DFT results

| crystal | symmetry | theory | largest atomic spin magnetic moment [μB] |
|---|---|---|---|
| FeTlF₆ | R3̄ | TASK | 4.378 |